Simulation summary

When rhombohedral BaNiSn2 in R-3m, rhombohedral is calculated with PBEsol, the formation energy is -0.5 eV per atom.
When a neutral tellurium vacancy defect (Vac(Te)) (4-fold site) in rhombohedral ScAgTe2 in R3m, rhombohedral (28-atom cell) is calculated with r2SCAN+rVV10, the theoretical widest gap near the Fermi level is 0.753 eV and the theoretical gap between filled and empty levels is 0.753 eV.
When a phosphorus atom occupying a selenium lattice site (P(Se)) in tetragonal beryllium selenide in P4/nmm, tetragonal (1 in 16) is calculated with r2SCAN-L (remark: doubtful: it includes the strain energy of another functional's geometry), the substitution energy is 2.4 eV.
When a 2D sheet of monoclinic Sn3GeS4Se4 in Pm, monoclinic (1 layer) is calculated with HSE06+D3, the theoretical band gap is 1.3 eV.
We ran HSE06 on the (100) surface plane of tetragonal rubidium calcium chloride in I4/mcm, tetragonal (11.0 Å film) and found that its ionization potential is 7.9 eV.
When a (001)-cut slab of AgSnMnTe3 (about 9 Å thick (on the ordered crystal's own axes), with S for the outermost Te) is calculated with r2SCAN, the largest spin moment on one atom is 4.192 μB.
We ran SOGGA on a neutral Ge vacancy (site 5 of 6) in Ge11Si in P-4m2 (48-atom cell) and found that its theoretical gap between filled and empty levels is 0.000 eV.
When rhombohedral SrSnF6 in R-3, rhombohedral is calculated with HSE06, the theoretical widest gap near the Fermi level is 8.091 eV and the theoretical gap between filled and empty levels is 8.091 eV.
We ran PET-OMat-S (machine-learned potential) on cubic IrPdCuGa in F-43m, cubic and found that its lowest optical phonon at the zone centre (negative if imaginary) is 140.5 cm⁻¹.
We ran r2SCAN on tetragonal MoRh6Sn in P4/mmm, tetragonal and found that its lattice constant a is 3.869 Å and its lattice constant c is 7.778 Å.
We ran AM05 on neutral carbon at an interstitial site (C(i)) in cubic BaPdP in P2_13, cubic (24-atom cell) and found that its density of states within about 0.4 eV of the Fermi level is 0.440 states/eV per atom.
We ran MACE-MPA-0 (machine-learned potential) on monoclinic Co2Pd2Ni5 in C2/m, monoclinic (remark: without LO-TO splitting) and found that its highest zone-center phonon frequency is 239 cm⁻¹.
We ran HSE06 on an indium atom occupying an aluminum lattice site (In(Al)) (next to 10 Al and 3 Co) in hexagonal Co2Al5 in P6_3/mmc, hexagonal (1 in 20) and found that its substitution energy is 1.0 eV.
We ran HSE12s on the (010) surface plane of monoclinic HfNb2MoC4 in C2/m, monoclinic (4.7 Å film) and found that its theoretical band gap is 0.0 eV.
When a neutral Ti vacancy (6-fold site) in Ti2Te3 in R-3 (30-atom cell) is calculated with HISS, the density of states within about 0.4 eV of the Fermi level is 0.353 states/eV per atom.
When neutral interstitial tin (Sn(i)) in trigonal Pb4Sn2S3Te3 in P3m1, trigonal (48-atom cell, from the pure elements) is calculated with HSE06 (remark: doubtful: it includes the strain energy of another functional's geometry), the formation energy is 2.3 eV.
We ran PBEsol on the (11-20) surface plane of rhombohedral Ni3Fe in R-3m, rhombohedral (4.9 Å film) and found that its surface energy is 2.7 J/m².
When the (10-10) surface plane of hexagonal YbZnSn in P6_3mc, hexagonal (4.0 Å film) is calculated with PBEsol, the work function is 3.9 eV.
When the (010) surface plane of orthorhombic HgZn2Te3 in Imm2, orthorhombic (19.7 Å film) is calculated with vdW-DF3-opt2, the electron affinity is 4.4 eV.
When a neutral carbon vacancy defect (Vac(C)) (next to 6 Ti) in rhombohedral Ti3MoC4 in R-3m, rhombohedral (32-atom cell) is calculated with HSE06, the density of states within about 0.4 eV of the Fermi level is 0.239 states/eV per atom.
We ran r2SCAN on the (11-20) surface plane of hexagonal Nb4C2SiGe in P-6m2, hexagonal (8.0 Å film) and found that its density of states within about 0.2 eV of the Fermi level is 0.454 states/eV per atom.
We ran r2SCAN on a neutral O vacancy in scheelite-type ScVO4 in I41/a (24-atom cell) and found that its net spin moment of the cell is 2 μB and its largest spin moment on one atom is 0.808 μB.
We ran HLE17 on triclinic Ge3Sb2Se3Te3 in P1, triclinic (remark: doubtful: the average over energy may be far from the value at the Fermi level itself, and can even change the other way) and found that its density of states within about 0.4 eV of the Fermi level is 0.286 states/eV per atom.
When a nitrogen atom occupying an oxygen lattice site (N(O)) (3-fold site) in rhombohedral NaRuBi2O6 in R3, rhombohedral (1 in 18) is calculated with HSE06 (remark: doubtful: it includes the strain energy of another functional's geometry), the substitution energy is 2.7 eV.